crystal, system, theory, remark, "surface density that minimises the energy per adsorbed molecule (3.49, 4.07 and 4.88 compared) [molecules/nm²]"
4H-polytype SiC(0001) with every topmost Si atom bearing one OH, "ordered monolayer of the silanetriol C7H10O3Si (O-H* + R-Si(OH)3 → O-Si(OH)2R* + H2O, R = benzyl)", r²SCAN+rVV10 on rev-vdW-DF2 geometries, this kind of calculation missed its lab check; on the hexagonally stacked one of this polytype's two terraces; the silanes aren't cross-linked, 3.49